DFT results

| Crystal | Space group | Theory | E_f [eV atom⁻¹] |
|---|---|---|---|
| Hf3Ni2Ge3 (hafnium nickel germanide) | Cmcm, orthorhombic | r2SCAN | -0.74 |